Simulation summary

| Crystal | Case | Theory | Remark | Result |
|---|---|---|---|---|
| reaction Co(iPr-dad)2* → Co(CH3CH(CH3)NCHCNCH(CH3)CH3)(iPr-dad)* + H* on Co/Si-terminated CoSi(100) | iPr-dad: 1,4-diisopropyl-1,4-diazabutadiene | harmonic transition-state theory on rev-vdW-DF2 | this method missed its lab check on barriers; an adsorbed state has a lower form, perhaps behind a barrier | log10 of the forward rate constant in s⁻¹ (200 °C) 7.6; log10 of the forward rate constant in s⁻¹ (300 °C) 8.9; log10 of the forward rate constant in s⁻¹ (400 °C) 9.9 |
| reaction cyclo[C(CH2CH3)(SiH2)CHCHCHCH]* → cyclo[C(CH2CH3)(SiH)CHCHCHCH]* + H* on Si-terminated NiSi2(111) | - | harmonic transition-state theory on RPBE//rev-vdW-DF2 | - | log10 of the forward rate constant in s⁻¹ (200 °C) 10.0; log10 of the forward rate constant in s⁻¹ (300 °C) 10.6; log10 of the forward rate constant in s⁻¹ (400 °C) 11.0; log10 of the backward rate constant in s⁻¹ (300 °C, per site at unit coverages) 7.4 |
| dissociation step H2(a) → 2 H(a) on Ru(0001) bearing an adlayer of 1.3 EtCp per square nanometre | simulation cell of 1.59 nm² in the surface plane | harmonic transition-state theory on RPBE//rev-vdW-DF2 | an adsorbed state may be short-lived | log10 of the forward rate constant in s⁻¹ (200 °C) 11.5; log10 of the forward rate constant in s⁻¹ (300 °C) 11.9; log10 of the forward rate constant in s⁻¹ (400 °C) 12.1 |
| MoOF4* + BH2* → MoOF3* + BH2F* on Mo(110) | - | harmonic transition-state theory on optB88-vdW//rev-vdW-DF2 | the same calculation in rev-vdW-DF2 missed its lab check on barriers | log10 of the forward rate constant in s⁻¹ (200 °C, per site at unit coverages) 3.2; log10 of the forward rate constant in s⁻¹ (300 °C, per site at unit coverages) 4.9; log10 of the forward rate constant in s⁻¹ (400 °C, per site at unit coverages) 6.1; log10 of the backward rate constant in s⁻¹ (300 °C, per site at unit coverages) 2.4 |
| CH3C(O)CC(CH3)O* + O* → CH3C(O)CC(CH2)O* + OH* on Ir(211) | - | harmonic transition-state theory on RPBE//rev-vdW-DF2 | - | log10 of the forward rate constant in s⁻¹ (200 °C, per site at unit coverages) -6.7; log10 of the forward rate constant in s⁻¹ (300 °C, per site at unit coverages) -3.4; log10 of the forward rate constant in s⁻¹ (400 °C, per site at unit coverages) -1.1; log10 of the backward rate constant in s⁻¹ (300 °C, per site at unit coverages) 4.5 |
| reaction Rh(hfac)(CO)2* → Rh(hfac)(CO)* + CO* on Rh(211) | hfac: hexafluoroacetylacetonate | harmonic transition-state theory on optB88-vdW//rev-vdW-DF2 | the same calculation in rev-vdW-DF2 missed its lab check on barriers | log10 of the forward rate constant in s⁻¹ (200 °C) 10.5; log10 of the forward rate constant in s⁻¹ (300 °C) 10.8; log10 of the forward rate constant in s⁻¹ (400 °C) 11.0; log10 of the backward rate constant in s⁻¹ (300 °C, per site at unit coverages) 6.3; log10 of the reaction probability per collision from the gas (300 °C) 0.0 |
| splitting of CH3CH(CH3)NC(CH3)NC(CH)CH3* into CH3CH(CH3)NCCH3* + CH3C(CH)N* on the mixed aluminum/nickel-terminated NiAl(110) surface | - | harmonic transition-state theory on RPBE//rev-vdW-DF2 | - | log10 of the forward rate constant in s⁻¹ (200 °C) 0.4; log10 of the forward rate constant in s⁻¹ (300 °C) 2.6; log10 of the forward rate constant in s⁻¹ (400 °C) 4.2; log10 of the backward rate constant in s⁻¹ (300 °C, per site at unit coverages) 2.3 |
| surface decomposition of SiF3I* to SiF3* + I* on the Si termination of CoSi2(111) | - | harmonic transition-state theory on rev-vdW-DF2 | this method missed its lab check on barriers | log10 of the forward rate constant in s⁻¹ (200 °C) 7.8; log10 of the forward rate constant in s⁻¹ (300 °C) 8.6; log10 of the forward rate constant in s⁻¹ (400 °C) 9.2; log10 of the backward rate constant in s⁻¹ (300 °C, per site at unit coverages) -3.3; log10 of the reaction probability per collision from the gas (300 °C) -5.1 |
| Ta(CO)4* → Ta(CO)3* + CO* on the N-terminated ε-TaN(10-11) surface | - | harmonic transition-state theory on optB88-vdW//rev-vdW-DF2 | the same calculation in rev-vdW-DF2 missed its lab check on barriers | log10 of the forward rate constant in s⁻¹ (200 °C) 8.6; log10 of the forward rate constant in s⁻¹ (300 °C) 9.2; log10 of the forward rate constant in s⁻¹ (400 °C) 9.7; log10 of the backward rate constant in s⁻¹ (300 °C, per site at unit coverages) 5.8 |
| the reaction CH3C(CH)CH2* → CH3CCH* + CH2* on Cu(111) | - | harmonic transition-state theory on rev-vdW-DF2 | this method missed its lab check on barriers | log10 of the forward rate constant in s⁻¹ (200 °C) -2.4; log10 of the forward rate constant in s⁻¹ (300 °C) 0.4; log10 of the forward rate constant in s⁻¹ (400 °C) 2.3; log10 of the backward rate constant in s⁻¹ (300 °C, per site at unit coverages) 7.8 |
| reaction Ti(N(CH3)2)* → Ti* + N(CH3)2* on Si-terminated C54-TiSi2(111) | - | harmonic transition-state theory on RPBE//rev-vdW-DF2 | the saddle has no imaginary mode on a rigid slab; the surface itself rearranges | log10 of the forward rate constant in s⁻¹ (200 °C) -4.2; log10 of the forward rate constant in s⁻¹ (300 °C) -1.5; log10 of the forward rate constant in s⁻¹ (400 °C) 0.4; log10 of the backward rate constant in s⁻¹ (300 °C, per site at unit coverages) 7.4 |
| surface decomposition of SiClI3* to SiClI2* + I* on the Si termination of NbSi2(10-12) | - | harmonic transition-state theory on optB88-vdW//rev-vdW-DF2 | the same calculation in rev-vdW-DF2 missed its lab check on barriers; the surface itself rearranges | log10 of the forward rate constant in s⁻¹ (200 °C) 12.1; log10 of the forward rate constant in s⁻¹ (300 °C) 12.2; log10 of the forward rate constant in s⁻¹ (400 °C) 12.3; log10 of the backward rate constant in s⁻¹ (300 °C, per site at unit coverages) -1.5; log10 of the reaction probability per collision from the gas (300 °C) 0.0 |